DFT results

Q: What does r2SCAN+rVV10 give for the band of the O-H stretch of hydrogen-bonded OH bonded to two Al (the lower in wavenumber of 2 such; 3 modes per cell) at the reacting site before the step O-SiMe3* + ZnEt2 → O-ZnEt* + SiMe3Et (earlier: SiMe3(NMe2) binds at O-H and loses NMe2 as HNMe2) on (0001)-oriented α-Al₂O₃ with a hydroxylated surface (15.3 bridging OH sites/nm²) (cell area 1.4 nm²) (remark: such values missed their lab check in r2SCAN+rVV10)?
A: The harmonic wavenumber of the band's lowest mode is 3588 cm-1 and the harmonic wavenumber of the band's highest mode is 3596 cm-1.

Task: estimate the r²SCAN result for an O atom (bonded to 3 Ga; 2.85 Å from the defect) at interstitial H (charge -1; as H on metal; nearest metals Ga at 1.6 Å, Ga at 1.8 Å, Ga at 2.8 Å, Ga at 2.8 Å and Ga at 3.0 Å) in amorphous Ga₂O₃ (remark: such values missed their lab check; a learned potential made the glass; usually not the lowest form at this charge; includes a lasting rearrangement of the glass).
Answer: quadrupole coupling C_Q of ¹⁷O 6.06 MHz and field-gradient asymmetry η 0.33

Task: estimate the HSE06-D3(BJ)//r2SCAN+rVV10 result for the etch step (*Ge)SiH3 + HF(g) + H2O(g) → *GeH + H2O(g) + SiH3F(g) (HF breaking the last Si-Ge back bond, with H2O as the proton's relay) on Ge(111) surface with each topmost Ge atom bonded to one H atom (1.25 nm² surface cell) (remark: its k-points omit Γ, so the gap may be too wide).
Answer: theoretical gap of the thin slab with its surface states (before the step) 1.82 eV, highest occupied level of the slab (before the step, relative to vacuum) -4.87 eV, lowest unoccupied level of the slab (before the step, relative to vacuum) -3.05 eV, theoretical gap of the thin slab with its surface states (after the step, with any gaseous product gone) 1.82 eV, highest occupied level of the slab (after the step, with any gaseous product gone, relative to vacuum) -4.87 eV and lowest unoccupied level of the slab (after the step, with any gaseous product gone, relative to vacuum) -3.05 eV

Q: What does HSE06 on r2SCAN geometries give for an O atom (bonded to 2 Ga at 1.77 Å) in amorphous Ga-Zn oxide (Ga:Zn = 5:1) (defect-free, quenched sample 3) (remark: such values missed their lab check; a learned potential made the glass)?
A: The quadrupole coupling C_Q of ¹⁷O is 5.55 MHz.

Q: What does PBEsol + non-self-consistent spin-orbit coupling on rescaled r2SCAN geometries give for a self-supporting film (orientation (101̄0), thickness 0.79 nm) of hexagonal NbSi₂ (space group P6₂22, no. 180) (11 atomic layers, symmetric Si termination, as-cut d12 = 0.66 Å to the subsurface Si layer, T = 300 K, I ∥ [0001]) (remark: not checked against measurements)?
A: The ballistic conductance per width (Fermi level shifted by -0.2 eV) is 4.57 G₀/nm, the ballistic conductance per width (Fermi level shifted by -0.1 eV) is 2.84 G₀/nm, the ballistic conductance per width (Fermi level shifted by +0.1 eV) is 3.63 G₀/nm and the ballistic conductance per width (Fermi level shifted by +0.2 eV) is 3.68 G₀/nm.

Task: estimate the optB88-vdW//rev-vdW-DF2 result for HI* → H* + I* on CH₂CHCH₂-precovered Ir(111) (2.9 CH₂CHCH₂/nm²) (surface cell area 1.03 nm²) (remark: the same calculation in rev-vdW-DF2 missed its lab check on clean surfaces' barriers; any barrier to entering the layer is left out; no saddle, as the path falls straight to the products).
Answer: energy of the proposed path's top relative to the gas-phase reactant -0.63 eV

Task: estimate the r2SCAN+rVV10//rev-vdW-DF2 result for CF₂C(O)CHC(CF)O on the (101) face of Al/Cu-terminated θ-CuAl₂ (remark: the same calculation in rev-vdW-DF2 missed its lab check).
Answer: formation energy (against H2O(g), CH4(g), HF(g) and H2(g)) 8.76 eV

Q: What does HSE06 on r2SCAN geometries give for substitutionally Si-doped MgZnO₂ (Pmc21, 12.5% of Mg sites, 2.6×10²¹ cm⁻³) (ordered alloy supercell, periodic charge-neutral doping, pristine r2SCAN lattice constants, SOC not included) (remark: this method missed its lab check)?
A: The theoretical change in the band gap (undoped host with as many electrons in jellium) is -0.514 eV, the rise of the absorption edge (undoped host with as many electrons in jellium) is 1.956 eV, the optical effective mass (undoped host with as many electrons in jellium) is 0.654 m_e and the unscreened plasma energy (undoped host with as many electrons in jellium) is 3.34 eV.

Q: What does r²SCAN give for an aluminum substitutional on gallium adjacent to a phosphorus substitutional on nitrogen (Al_Ga–P_N) in GaN (net magnetization 1 μB (q = +1), 0 μB (q = 0)) (remark: the pair isn't bound at some charges; one charge would lose its carrier to a band; depends on the cell's size; from an extrapolated curve; such values missed their lab check)?
A: The relaxation energy (charge +1, from the geometry of charge 0) is 0.21 eV and the Huang Rhys factor (charge +1, from the geometry of charge 0) is 3.8.

Task: estimate the rev-vdW-DF2 result for monolayer ZrS2 on a polar monolayer of CuBiP2S6 (√3×√3 on 1×1 cells, rotated by 30°, the polar layer strained to fit, the polar layer's dipole towards ZrS2, which lies on its side with the Cu) (remark: not checked against measurements).
Answer: theoretical band gap 0.66 eV

Q: What does HSE06 give for an arsenic interstitial defect (Asᵢ) in GaP (minimum-energy geometry along the jump path) (remark: a rival form or path lies close; not checked against measurements)?
A: The relaxation volume (charge +1, Fermi level at the valence band top) is 27.7 Å³ and the relaxation volume (charge +1, Fermi level at the conduction band bottom) is 24.5 Å³.

Task: estimate the r²SCAN result for Ti-for-Ni substitution at the NiAl(110)‖bcc-Ta(110) coincidence interface (most stable site, one solute atom per 0.70 nm², matched at 2:3 surface cells, rotated by 0°, Ta strained by 0.1% and 0.1%) (remark: an idealized interface, with no sites tried inside the Ta).
Answer: shortest Ti-Al distance from the solute 2.61 Å, shortest Ti-Ta distance from the solute 2.64 Å, shortest Ti-Ni distance from the solute 2.88 Å, Bader charge of the Ti solute 0.82 e, Hirshfeld magnetic moment of the Ti solute 0.00 μB and Voronoi volume of the Ti solute 14.8 Å³

Q: What does PBE0-D3(BJ)//ωB97X-D3(BJ) give for the gas-phase oxidative addition TaHCp2 + NH3 → TaH2(NH2)Cp2 (remark: the same calculation in ωB97M-V missed its lab check on transition metals' reaction enthalpies; strong spin-orbit coupling is left out)?
A: The reaction enthalpy at 298 K is -82.8 kJ/mol.

Q: What does r²SCAN give for a Zn atom (with a share of the trapped electrons; neighbours O at 1.94, 2.10 and 2.41 Å; nearest metal Ga at 2.43 Å; 2.78 Å from the defect) at interstitial H (charge -1; as a hydroxyl; nearest metals In at 2.6 Å, Zn at 2.8 Å, In at 2.8 Å, In at 2.9 Å and In at 3.0 Å) in amorphous indium gallium zinc oxide with an atomic ratio of In:Ga:Zn = 3:1:1 (remark: not checked against measurements; a learned potential made the glass; it may ionize in a larger cell; metals trap two of the electrons, and in HSE06 such forms are almost never as stable as charge +1; includes a lasting rearrangement of the glass; without the cell's charged background, about 0.2 eV higher per unit of positive charge; with the core hole its sign may differ)?
A: The initial-state Zn 1s binding-energy shift (relative to its element's mean in the defect-free film) is 0.60 eV and the initial-state Zn 1s binding-energy shift (relative to the same atom without the defect) is 0.35 eV.

Q: What does transition-state theory with Eckart tunneling on r2SCAN-D4//ωB97X-D3(BJ) give for the gas-phase protolysis TaH3Cp2 + HCl → TaH3CpCl + CpH (remark: the same calculation in ωB97M-V missed its lab check on rates)?
A: The log10 of the rate constant in cm³ molecule⁻¹ s⁻¹ (100 °C, high-pressure limit) is -34.2, the log10 of the rate constant in cm³ molecule⁻¹ s⁻¹ (200 °C, high-pressure limit) is -29.7, the log10 of the rate constant in cm³ molecule⁻¹ s⁻¹ (300 °C, high-pressure limit) is -26.7 and the log10 of the rate constant in cm³ molecule⁻¹ s⁻¹ (400 °C, high-pressure limit) is -24.6.

Q: What does HSE06 ΔSCF on r2SCAN+rVV10 geometries give for a Hf atom (in C16H41HfN4; bonded to 4 N, and to O of the surface) of reacted Hf(NEt2)4 (turned into C16H41HfN4 (with H from the slab, on O)) on hydroxylated monoclinic ZrO2(-111), with 4.5 bridging OH per nm² (coverage 0.56 per nm²) (remark: not checked against measurements; other products may be lower; less sure for a transition metal in a compound)?
A: The core-level Hf 4f7/2 binding-energy shift (relative to Hf bonded to 4 N in gaseous Hf(NEt2)4) is 0.02 eV.

Task: estimate the r²SCAN result for an O atom (bonded to 4 In; 3.85 Å from the defect) at an O vacancy holding one H (charge +1; as H on metal; the missing O was bonded to 4 In; nearest metals In at 2.3 Å, In at 2.4 Å, In at 2.5 Å, In at 2.5 Å and In at 3.0 Å) in amorphous In₂O₃ (remark: such values missed their lab check; a learned potential made the glass).
Answer: quadrupole coupling C_Q of ¹⁷O -1.27 MHz and field-gradient asymmetry η 0.31

Task: estimate the r2SCAN+rVV10 result for one Kr atom in a-Zr₂Al₂O₇ (bottleneck geometry for a single cell: centre to nearest atom of the empty glass 1.89 Å, shortest guest–glass separation Kr···O 2.47 Å) (remark: a learned potential made the glass; bonds of the glass change; a lower path may be missing).
Answer: length of the hop over the barrier 0.7 Å, largest net move of an atom of the glass in the hop over the barrier 2.4 Å, barrier of that single hop from its shallower side (at coarser settings) 1.12 eV and barrier of that single hop from its deeper side (at coarser settings) 1.46 eV

Q: What does r2SCAN with a full core hole give for an O atom (neighbours Ga at 1.86 Å (which has 4 O), Ga at 2.04 Å (5 O), Zn at 2.14 Å (5 O), In at 2.41 Å (6 O); 2.33 Å from the defect) at an O vacancy (charge +2; the missing O was bonded to 2 Ga and 1 Zn; nearest metals Ga at 2.0 Å, Zn at 2.2 Å, Ga at 2.2 Å, Ga at 2.9 Å and Ga at 2.9 Å) in amorphous indium gallium zinc oxide with an atomic ratio of In:Ga:Zn = 1:3:2 (remark: such values missed their lab check; a learned potential made the glass)?
A: The shift of the onset of the O K-edge absorption (relative to the same atom without the defect) is 0.19 eV and the shift of the centroid of the O K-edge absorption (relative to the same atom without the defect) is -0.11 eV.

Q: What does r²SCAN give for Ga on Si's site next to In on Si's site in diamond cubic Si (space group Fd-3m) (net spin 0 μB at charge 0 and 1 μB at charge -1) (remark: such values missed their lab check)?
A: The relaxation energy (charge 0, from the geometry of charge -1) is 0.13 eV, the Huang Rhys factor (charge 0, from the geometry of charge -1) is 7.6, the effective phonon energy (charge 0, along the 0/-1 configuration coordinate) is 17 meV, the relaxation energy (charge -1, from the geometry of charge 0) is 0.17 eV, the Huang Rhys factor (charge -1, from the geometry of charge 0) is 7.9 and the effective phonon energy (charge -1, along the 0/-1 configuration coordinate) is 22 meV.

Task: estimate the TASK result for near-interface V_O, amorphous Al₂O₃ on 1L WSe₂ (4.1 Å deep in the a-Al₂O₃ layer measured from interface 1, bonded to 4 Al) (remark: one site in one model; shallow levels aren't counted; includes a wider rearrangement of the stack; a lower structure may be missing).
Answer: stable charge across the gap of monolayer WSe2 2 e

Task: estimate the r2SCAN+rVV10 result for a single Mo atom adsorbed at an A-type, square-microfaceted step of Re(0001).
Answer: energy at the step's foot relative to the terrace -1.041 eV

Q: What does r²SCAN give for a carbon substitutional on sulfur adjacent to a carbon substitutional on sulfur (C_S–C_S) in 2H-WS₂ (space group P6₃/mmc, no. 194) (2H polytype, at the measured lattice, charge -1, D3h symmetry, atom: one of the defect's two C, with 1 C and 3 W as neighbours)?
A: The single-atom (Einstein) wavenumber (stiffest axis, with all other atoms held) is 697 cm-1, the single-atom (Einstein) wavenumber (middle axis, with all other atoms held) is 694 cm-1 and the single-atom (Einstein) wavenumber (softest axis, with all other atoms held) is 588 cm-1.

Task: estimate the r²SCAN result for a Zn atom (with a share of the trapped electrons; neighbours O at 1.97, 1.98 and 2.06 Å; nearest metal In at 2.60 Å; 1.74 Å from the defect) at an O vacancy (charge 0; the missing O was bonded to 1 In and 2 Zn; nearest metals In at 1.3 Å, Zn at 1.7 Å, Zn at 2.7 Å, Zn at 2.8 Å and Zn at 3.2 Å) in amorphous indium gallium zinc oxide with an atomic ratio of In:Ga:Zn = 5:1:6 (remark: such values missed their lab check; a learned potential made the glass; includes a lasting rearrangement of the glass).
Answer: quadrupole coupling C_Q of ⁶⁷Zn 6.2 MHz and field-gradient asymmetry η 0.44